{"compound": "diffusion of the Si self-interstitial along the coincidence interface of tetragonal MoSi2(110) with β-Si3N4(0001)", "system": "3:1 lattice match, 29.9° rotation, strains of 3.1% and 2.8% in Si3N4", "method": "DFT (r2SCAN)", "remark": "this method missed its lab check; an idealized interface; may depend on the cell's width", "migration barrier in the easiest direction minus the bulk's, plus the segregation energy [eV]": -4.18}
{"compound": "diffusion of the pair of substitutional Sn and a vacancy on Si sites along the (114)[1-10] symmetric tilt grain boundary in C11b MoSi2", "method": "RPBE", "remark": "not checked against measurements; may be too low, as the bulk's cell is small", "migration barrier in the easiest direction minus the bulk's, plus the segregation energy [eV]": -1.41}